Task: estimate the r²SCAN result for tetragonal CaSr<sub>3</sub>H<sub>8</sub> (I4/mmm).
Answer: lowest Γ-point phonon frequency excluding acoustic modes (imaginary reported as negative) 118.2 cm-1

Task: estimate the SevenNet-l3i5 (machine-learned potential) result for TmSc2O4I (P4/mmm).
Answer: enthalpy of formation -3.11 eV/atom

Task: estimate the MS0 result for Sr2YAgF8 (I4/mmm).
Answer: enthalpy of formation -3.57 eV/atom

Q: What does PET-OMAD-S (machine-learned potential) give for Mg7S2Se3Te2 (R3m)?
A: The C44 is 10.08 GPa, the Poisson's ratio (Voigt–Reuss–Hill average) is 0.369, the polycrystalline longitudinal elastic wave velocity v<sub>l</sub> is 4.323 km/s, the v<sub>t</sub> (polycrystal) is 1.969 km/s and the elastic Debye temperature θ<sub>D</sub> is 220.5 K.

Task: estimate the HSE06 result for orthorhombic RhLi<sub>3</sub>O<sub>4</sub> (Cmmm) (remark: not the ground state).
Answer: theoretical energy band gap 1.73 eV

Task: estimate the mBEEF result for tetragonal Mg<sub>2</sub>Rb<sub>2</sub>PAs (P4mm).
Answer: enthalpy of formation -0.77 eV/atom

Task: estimate the PBEsol result for monoclinic Sn<sub>5</sub>SSe<sub>4</sub> (C2/m).
Answer: V/N 25.8 Å^3/atom

Task: estimate the r²SCAN result for MgRh2Ga (Fm-3m).
Answer: crystallographic density D<sub>x</sub> 8.970 g/cc, average distance from each atom to its closest neighbor 2.622 Å, a 6.055 Å and average nearest-neighbor distance at the 8-coordinate Ga site 2.622 Å

Task: estimate the r²SCAN+rVV10 result for monoclinic MnCd<sub>2</sub>I<sub>5</sub>Cl (Cm).
Answer: V/N 33.7 Å^3/atom

Task: estimate the LDA result for tetragonal Zn<sub>2</sub>CaGeSi (I-4m2).
Answer: theoretical energy band gap 0.00 eV

Task: estimate the r²SCAN+D3(BJ)-ATM result for monoclinic SnCdSiO<sub>5</sub> (C2/c).
Answer: theoretical energy band gap 3.13 eV

Q: What does r²SCAN give for rhombohedral magnesium metasilicate (R3c)?
A: The compression modulus is 246 GPa.
When MgSiO3 (perovskite (GdFeO3 type), Pnma) is measured, the bulk modulus is 246.4 GPa (Hill average).

Q: What does PBEsol give for orthorhombic tridymite (silicon(IV) oxide) (C222<sub>1</sub>) (+1% biaxial strain in the (100) plane)?
A: The E<sub>strain</sub> is 0.799 meV per atom and the half-trace of the in-plane stress tensor (compression negative) is 0.817 GPa.

Task: estimate the r²SCAN result for YGaCO (R-3m).
Answer: average electron effective mass 0.53 m_0

Task: estimate the evGW0@r²SCAN result for rhombohedral Ga<sub>4</sub>Ca<sub>2</sub>SO<sub>7</sub> (R3m).
Answer: theoretical energy band gap 4.15 eV

Q: What does HSE06 give for tetragonal SnNbZr (I4/mmm) (+2% biaxial strain in the (110) plane)?
A: The V/N is 21.7 Å^3/atom.